Computed values

[AM05] HfZrV2Ge2 (P4mm) (remark: doubtful: it includes the strain energy of another functional's geometry): mixing enthalpy with respect to P4/nmm HfVGe and P4/nmm ZrVGe = 0.740 meV/atom